{"compound": "amorphous indium tantalum oxide with In:Ta = 5:1", "method": "DD-PBE0", "remark": "a learned potential made the glass; not checked against measurements", "electronic dielectric constant": 4.11}